Simulation summary

- columbite-type tin dioxide(010) surface, terminated by 2 O over Sn, from the bulk band edges: hybrid DFT (HSE06) CBM depth below vacuum 5.6 eV; vs experiment: SnO2 (P42/mnm): electron affinity 4.5 eV
- matlockite-type strontium fluorochloride, vacant fluorine site: DD-RSH-CAM (+/0) defect level above the top of the valence band 6.72 eV, (+/0) defect level below the bottom of the conduction band 2.69 eV, (0/-) defect level above the top of the valence band 8.25 eV, (0/-) defect level below the bottom of the conduction band 1.16 eV
- NaHf2As3O12 in R-3c, #167, vacant sodium site: r²SCAN with HSE06 band edges (remark: further charges may be stable) emission FWHM at 300 K for electron capture in charge state 0 0.81 eV
- ZnV2O6 in Pbcn, interstitial H: r²SCAN with HSE06 band edges (+/0) defect level above the top of the valence band 2.63 eV, (+/0) defect level below the bottom of the conduction band 0.87 eV
- CuYTe2 in P3m1, #156, vacant yttrium site, at the chemical potential limit most favorable to the defect: r²SCAN+rVV10 with HSE06 band edges (remark: further charges may be stable) formation energy with the Fermi level at midgap 0.80 eV
- Ga2SrSi2O8 in C2/c, #15, fluorine substitutional on oxygen, 8f site at (0.14, 0.46, 0.39), most favorable growth conditions for the defect: r²SCAN with HSE06 band edges formation energy with the Fermi level at midgap 0.71 eV
- anti-K2NiF4-type Ca4Sb2O, vacant antimony site: r²SCAN+rVV10 with HSE06 band edges (remark: further charges may be stable) emission FWHM at 300 K for electron capture in charge state +2 0.34 eV
- phenacite-type germanium nitride(0001) surface, terminated by Ge3N4 over Ge3N4: DFT (r2SCAN) outward relaxation of surface Ge atoms relative to the slab center -0.19 Å
- ordered MgSe0.5S0.5 in P3m1, #156, hydrogen interstitial, at the chemical potential limit most favorable to the defect: r²SCAN with HSE06 band edges formation energy with the Fermi level at midgap 1.71 eV
- Nb4Li3O12 in P1, #1, neutral vacant lithium site, 1a site (0.73, 0.77, 0.74), Li-rich conditions: DFT (r2SCAN) E_f (unrelaxed) 5.76 eV, change in net magnetic moment 1 μB
- Ba2MgBiSb in Cmc21, Li on Mg's site: DD-RSH-CAM (0/-) defect level above the top of the valence band 0.02 eV, (0/-) defect level below the bottom of the conduction band 1.23 eV
- Ba2GeTe2Se2 in P21/m, #11, vacant barium site, 2e site (0.23, 0.25, 0.56): DD-RSH-CAM (0/2-) defect level above the top of the valence band 0.64 eV, (0/2-) defect level below the bottom of the conduction band 1.29 eV
- InHg2CuSe4(100) surface in Cm, #8, terminated by 2 Se over Cu: r²SCAN+rVV10 workfunction 6.2 eV
- magnesium telluride in R-3m, #166: hybrid DFT (HSE06) calculated monolayer band gap 3.77 eV
- tetragonal strontium molybdate, niobium substitutional on molybdenum: r²SCAN with HSE06 band edges (remark: further charges may be stable) (0/-) defect level above the top of the valence band 1.73 eV, (0/-) defect level below the bottom of the conduction band 3.52 eV
- BaSiO3 in P212121, K on Ba's site: DD-RSH-CAM (remark: further charges may be stable) ZPL of the conduction-band-to-defect transition (initial charge state 0) 6.32 eV, relaxation energy E_rel (electron capture, initial charge 0) 1.71 eV, average phonon energy for electron capture in charge state 0 76 meV, classical electron capture barrier ΔE_b (initial charge 0) 3.11 eV, PL peak position for radiative electron capture by the 0 charge state 4.61 eV, emission FWHM at 300 K for electron capture in charge state 0 0.89 eV
- ScAgBaS3 in Pnma, #62, nitrogen substitutional on sulfur, on the 4c site with fractional coordinates (0.41, 0.25, 0.07): r²SCAN with HSE06 band edges (0/-) defect level above the top of the valence band 0.04 eV, (0/-) defect level below the bottom of the conduction band 1.85 eV
- SrBi2O4 in C2/m, O vacancy, site 4i at 0.33 0 0.58, in the growth that favours it most: r²SCAN+rVV10 with HSE06 band edges (remark: further charges may be stable) formation energy with the Fermi level at midgap 0.60 eV
- Sc2S1.5Se1.5 in Fddd, #70, substitutionally disordered alloy: DFT (r2SCAN) ΔH_f -2.1 eV atom⁻¹
- NASICON-type calcium titanium phosphate: DFT (r2SCAN) hull distance 0.0 meV atom⁻¹, atomisation energy per atom 5.97 eV atom⁻¹, density ρ 2.96 g/cc
- Ga2Cu4TiSc(001) surface in P4/mmm, #123, terminated by 2 Cu over TiGa: DFT (r2SCAN) workfunction 4.6 eV
- HgAg2GeS4 in Pc, #7, vacant mercury site, at the chemical potential limit most favorable to the defect: r²SCAN with HSE06 band edges defect formation energy of the +2 charge state for E_F at the valence band edge 0.93 eV, defect formation energy of the +1 charge state for E_F at the valence band edge 1.55 eV, defect formation energy of the -1 charge state for E_F at the valence band edge 2.34 eV, defect formation energy of the -2 charge state for E_F at the valence band edge 2.58 eV
- LaKTe2 in R-3m, #166, magnesium substitutional on lanthanum: r²SCAN+rVV10 with HSE06 band edges emission FWHM at 300 K for electron capture in charge state 0 0.47 eV
- β-Ga2O3 in C2/m, Cl on O's site next to F on O's site: DFT (r2SCAN) lowest energy found at a separation of 3.92 Å relative to the nearest-neighbor pair (charge state +2) 0.09 eV
- Ti1.5Al0.5O3 in P-1, random alloy: r²SCAN+U mixing energy per atom (ΔE_mix) 26.6 meV atom⁻¹, Ω (regular solution model) 0.354 eV per shared site, net spin magnetic moment per atom 0.00 μB per atom, density ρ 4.33 g/cc, deviation from Vegard's law, (V − V_Vegard)/V_Vegard 0.1 %
- skutterudite cobalt triphosphide(100) surface, terminated by P over Co: DFT (r2SCAN) workfunction 5.0 eV
- Al9Ni2Sr(20-21) surface in P6/mmm, #191, terminated by NiAl over 2 Al: DFT (r2SCAN) outward relaxation of surface Ni atoms relative to the slab center -0.17 Å, outward relaxation of surface Al atoms relative to the slab center -0.27 Å
- AgBa(001) surface in Pnma, #62, terminated by Ag over Ba: DFT (r2SCAN) workfunction 2.3 eV
- Al2Si2O7 in C2/c, #15, phosphorus substitutional on silicon: r²SCAN with HSE06 band edges no. of unpaired e⁻ (charge +1) 0.00, no. of unpaired e⁻ (charge 0) 1, no. of unpaired e⁻ (charge -1) 0.00
- AsSF in P21/m, F vacancy: r²SCAN+rVV10 with HSE06 band edges (remark: further charges may be stable) emission FWHM at 300 K for electron capture in charge state +1 0.55 eV
- WSr3N4 in Pmn21, #31, oxygen substitutional on nitrogen, 4b position, fractional coordinates 0.2, 0.69, 0.55: r²SCAN with HSE06 band edges no. of unpaired e⁻ (charge +1) 0.00, no. of unpaired e⁻ (charge 0) 1, no. of unpaired e⁻ (charge -1) 0.00
- Gd5Lu3O12 in I212121, neutral Lu vacancy, site 4a at 0.53 0 0.25, Lu-rich: DFT (r2SCAN) E_f (unrelaxed) 15.44 eV, change in net magnetic moment -1 μB